Formula  Space group  Case  experimental value  Theory  Result
ReO3-type CaHfF6  -  -  -  DFT-PBE  density ρ 3.49 g/cm^3; formation energy with respect to competing phases -80 meV per atom; cohesive energy 5.78 eV atom⁻¹
tetragonal LiBH4  P42/nmc  -  LiBH4 (Pnma): density 0.67 g/cm³  DFT-PBE  density ρ 0.69 g/cm^3; formation energy with respect to competing phases 35 meV per atom; cohesive energy 3.13 eV atom⁻¹
cubic VMnNi6  Fm-3m  -  -  r2SCAN+rVV10  density ρ 8.68 g/cm^3; formation energy with respect to competing phases 47 meV per atom; cohesive energy 4.90 eV atom⁻¹; Fermi-level density of states 0.61 per eV per atom
rhombohedral LuCoAl  R-3m  -  -  DFT (r2SCAN)  density ρ 8.59 g/cm^3; cohesive energy 4.59 eV atom⁻¹; Fermi-level density of states 0.59 per eV per atom
GdCr2GeSi  I4mm  -  -  DFT (r2SCAN)  density ρ 6.78 g/cm^3; formation energy with respect to competing phases -36 meV per atom; cohesive energy 4.43 eV atom⁻¹; Fermi-level density of states 0.44 per eV per atom
MgZn3Te4  Pmn21  -  -  r2SCAN+rVV10  density ρ 5.16 g/cm^3; formation energy with respect to competing phases 17 meV per atom; cohesive energy 2.75 eV atom⁻¹
hexagonal CaHgSn  P63mc  -  -  DFT-PBE  density ρ 7.34 g/cm^3; formation energy with respect to competing phases -40 meV per atom; cohesive energy 2.28 eV atom⁻¹; Fermi-level density of states 0.19 per eV per atom
La2CoSn4  P-1  no spin  -  DFT (r2SCAN)  density ρ 7.37 g/cm^3; cohesive energy 4.26 eV atom⁻¹; Fermi-level density of states 0.603 per eV per atom
CsKGe2Cl6  Fm-3m  -  -  r2SCAN+rVV10  density ρ 3.12 g/cm^3; formation energy with respect to competing phases 51 meV per atom; cohesive energy 3.29 eV atom⁻¹
hexagonal MgMnVTe3  P-6c2  -  -  r2SCAN+rVV10  density ρ 5.84 g/cm^3; formation energy with respect to competing phases 27 meV per atom; cohesive energy 3.67 eV atom⁻¹
cubic AgBiS2  Fd-3m  -  AgBiS2 (room-temperature phase, hexagonal, P-3m1): density 6.94 g/cm³ (298 K, X-ray)  DFT-PBE  density ρ 6.98 g/cm^3; cohesive energy 3.03 eV atom⁻¹
cubic Na6SbSI  F-43m  -  -  r2SCAN+rVV10  density ρ 2.66 g/cm^3; cohesive energy 2.35 eV atom⁻¹; Fermi-level density of states 0.01 per eV per atom
monoclinic NaAuO2  C2/m  -  -  DFT (r2SCAN)  density ρ 7.84 g/cm^3; formation energy with respect to competing phases 9 meV per atom; cohesive energy 3.44 eV atom⁻¹
B14Se5  C2  -  -  r2SCAN+rVV10  density ρ 3.67 g/cm^3; formation energy with respect to competing phases 20 meV per atom; cohesive energy 5.52 eV atom⁻¹
orthorhombic MnWCl5  C2221  -  -  r2SCAN+U  density ρ 3.59 g/cm^3; formation energy with respect to competing phases 78 meV per atom
rhombohedral GaMoO3  R32  -  -  r2SCAN+U  density ρ 6.57 g/cm^3; formation energy with respect to competing phases 20 meV per atom